With HSE, we obtain for tetragonal cobalt gallium tin telluride CoGaSn2Te (P4/mmm) a computed band gap in the presence of spin-orbit coupling of 0.00 eV. With r2SCAN+rVV10, we obtain for PtC2N2H8Cl2 (P-1) a N 2p orbital occupancy per atom of 3.9, an occupied N 2p band center relative to the valence band maximum of -7.73 eV, a H 1s orbital occupancy per atom of 0.5, an occupied H 1s band center relative to the valence band maximum of -7.34 eV, a Pt 5d orbital occupancy per atom of 8.6 and an occupied Pt 5d band center relative to the valence band maximum of -2.52 eV. Calculations on monoclinic potassium thallium barium fluoride KTlBa2F8 (P2/m) with r²SCAN yield a hole effective mass along [001] of 1.7 m_0. Calculations on C32H22Cd2N6O14 (P-1) with r2SCAN+rVV10 yield a C24 of 1.5 GPa, a C25 of -2.5 GPa, a C26 of -10.0 GPa, a C34 of -2.2 GPa, a C35 of -6.5 GPa and a C36 of 1.0 GPa.